Simulation summary

## the reaction AlH(CH3)2* → AlH(CH3)* + CH3* on Al-terminated Al3Ti(110) precovered with 3.6 N(CH3)2 per nm², 1.4 nm² cell
rev-vdW-DF2 results
remark: the saddle has no imaginary mode on a rigid slab; the layer rearranges into a higher form than its reference, and a lower one may exist
Al-C distance in the transition state (breaking bond): 2.11 Å
net Bader charge on the adsorbate in the transition state: -0.63 e
zero-point correction to the forward barrier: -0.01 eV

## step Al(CH₂CHCH₂)* → Al* + CH₂CHCH₂* on the Al-terminated Ni₂Al₃(101̄1) face
rev-vdW-DF2 results
Al-C distance in the transition state (breaking bond): 3.66 Å
magnitude of the transition state's imaginary frequency (rigid slab): 40 cm-1
net Bader charge on the adsorbate in the transition state: -1.91 e
zero-point correction to the forward barrier: -0.01 eV

## the reaction Al(C2H5)2(dmap)* → Al(C2H5)(dmap)* + C2H5* on Al/Cu-terminated η2-CuAl(001) (axes b < c < a), dmap: 1-dimethylamino-2-propoxide
rev-vdW-DF2 results
remark: the barrier may be too low, as DFT didn't follow the whole path; the barrier may be far too high, as the path may not begin at the reactant's lowest pose
Al-C distance in the transition state (breaking bond): 2.59 Å
magnitude of the transition state's imaginary frequency (rigid slab): 36 cm-1
net Bader charge on the adsorbate in the transition state: -0.45 e
zero-point correction to the forward barrier: -0.02 eV